When the Cu_Ni substitution at the CSL Σ5 (310)[001] symmetric tilt boundary in CaF2-structured NiSi₂ (most stable site, solute coverage of 1 atom per 0.92 nm²) is calculated with DFT-r2SCAN, the nearest Si neighbor distance of the Cu solute is 2.31 Å, the nearest Ni neighbor distance of the Cu solute is 2.41 Å, the net Bader charge of the Cu solute is -0.06 e and the volume of the Voronoi polyhedron around the Cu solute is 14.4 Å3.